Tl2Ge2O5 (C2) by HSEsol → calculated minimum direct energy gap 3.77 eV, calculated energy gap including spin-orbit interaction 3.41 eV, theoretical density 6.29 g/cm3, energy relative to competing phases 76 meV/atom